DFT results

* Zr-substituted rutile GeO2 (P42/mnm) ([Zr] = 7.5×10²⁰ cm⁻³, 2.08% of Ge sites), periodic array of neutral dopants, at the undoped r2SCAN lattice, no spin-orbit coupling: r2SCAN (remark: not checked against measurements) Zr d second-lowest conduction-band level, mean energy relative to the valence band maximum 5.08 eV, E − E_V at the bottom of the second-lowest Zr d conduction-band level 4.93 eV, top of the second-lowest Zr d level in the conduction band above the valence band edge 5.14 eV, electron filling of the second-lowest Zr d-derived level in the conduction band 0.0 %, share on Zr of the second-lowest Zr d level in the conduction band 49 %